Calculated properties

compound  symmetry  system  functional  remark  result
ordered Mo<sub>0.5</sub>W<sub>0.5</sub>N  P-6m2  -  optB88-vdW  -  electronic DOS in a window of about ±0.2 eV centered on the Fermi energy 0.532 states/eV per atom
DyNiSb  F-43m  -  GGA-PBEsol  -  electronic DOS in a window of about ±0.2 eV centered on the Fermi energy 2.881 states/eV per atom; mean Fermi speed 0.372 10⁵ m/s; DOS spin polarization near E<sub>F</sub> -96.33 %; largest atomic spin magnetic moment 4.798 μB
CuGa2SnN4  P-6m2  -  GGA-PBE  -  electronic DOS in a window of about ±0.2 eV centered on the Fermi energy 0.204 states/eV per atom
BiInO<sub>2</sub>Te  I4mm  -  WC  -  electronic DOS in a window of about ±0.2 eV centered on the Fermi energy 0.201 states/eV per atom
HgZnBiCl (mercury zinc bismuth chloride)  P3m1  -  LAK  -  electronic DOS in a window of about ±0.2 eV centered on the Fermi energy 0.224 states/eV per atom; mean Fermi speed 4.085 10⁵ m/s
Be5Hf  P6/mmm  -  PW91  -  electronic DOS in a window of about ±0.2 eV centered on the Fermi energy 0.231 states/eV per atom
Mo2ReS6  Cm  -4.5% biaxial strain in the (001) plane, other dimensions held  PBE+D3(BJ)  -  electronic DOS in a window of about ±0.2 eV centered on the Fermi energy 0.300 states/eV per atom; E(ε) − E(0) 51.71 meV per atom; mean in-plane stress (negative in compression) -13.24 GPa
RuWCN  Pmm2  in the unit cell of TaWCN  GGA-PBEsol  -  electronic DOS in a window of about ±0.2 eV centered on the Fermi energy 0.886 states/eV per atom; mean Fermi speed 2.770 10⁵ m/s
rock-salt LuS  Fm-3m  -  GGA-PBE  -  electronic DOS in a window of about ±0.2 eV centered on the Fermi energy 0.423 states/eV per atom; mean Fermi speed 9.250 10⁵ m/s
L10 NiCu  -  -  GGA-PBE  doubtful  electronic DOS in a window of about ±0.2 eV centered on the Fermi energy 1.216 states/eV per atom
InS (indium sulfide)  Pnma  -  SCAN  -  electronic DOS in a window of about ±0.2 eV centered on the Fermi energy 0.195 states/eV per atom
InSe  P63/mmc  on the lattice of InTe  r²SCAN  -  electronic DOS in a window of about ±0.2 eV centered on the Fermi energy 0.438 states/eV per atom